unsupported (011) nanosheet comprising 8 cationic layers of m-ZrO₂ (P21/c), after adsorption of 4 H₂O per 38 Å² on each of the two surfaces by r²SCAN+rVV10 (remark: not checked against measurements) → cation-plane spacing d(1–2), numbered from the outermost plane, mean of top and bottom 1.593 Å, cation-plane spacing d(2–3), numbered from the outermost plane, mean of top and bottom 2.127 Å, cation-plane spacing d(3–4), numbered from the outermost plane, mean of top and bottom 1.580 Å, cation-plane spacing d(4–5), numbered from the outermost plane, mean of top and bottom 2.137 Å
free-standing (110) slab of tetragonal (P42/nmc) Hf₀.₅Zr₀.₅O₂ with 6 cation layers, hkl for a 3.6 × 3.6 × 5.2 Å cell, Hf/Zr planes alternating, 1 × (O → NH) per face per 26 Å² by r²SCAN+rVV10 (remark: not checked against measurements; it may have no barrier to the lower form; only metastable) → cation-plane spacing d(1–2), numbered from the outermost plane, mean of top and bottom 2.550 Å, cation-plane spacing d(2–3), numbered from the outermost plane, mean of top and bottom 2.577 Å, cation-plane spacing d(3–4), numbered from the outermost plane, mean of top and bottom 2.563 Å
a free-standing (-111) film of 3 cation layers cut from monoclinic (P21/c) HfO2, bare by r²SCAN+rVV10 (remark: not checked against measurements) → cation-plane spacing d(1–2), numbered from the outermost plane, mean of top and bottom 3.153 Å